Computed values

GeO<sub>8</sub>Si<sub>2</sub>Ti (space group Immm) | DFT-PBEsol | atomic volume: 8.9 Å^3/atom